With r2SCAN+U, we obtain for Co2 F6 Sr1 (space group No. 162) an onset of opposite-spin states below the top of the valence band of 0.69 eV and a fully spin-polarised energy range at the bottom of the conduction band of 0.37 eV.

With r2SCAN+rVV10, we obtain for Rb4 S4 V1 (space group No. 137) an onset of opposite-spin states below the top of the valence band of 1.56 eV and a fully spin-polarised energy range at the bottom of the conduction band of 0.74 eV.

Calculations on C8H12CuN18O6 (space group No. 2) with r2SCAN+rVV10 yield an onset of opposite-spin states below the top of the valence band of 0.25 eV and a fully spin-polarised energy range at the bottom of the conduction band of 1.98 eV.

Calculations on O4 P1 Ti1 (space group No. 62) with r2SCAN+U yield an onset of opposite-spin states below the top of the valence band of 2.57 eV and a fully spin-polarised energy range at the bottom of the conduction band of 0.66 eV.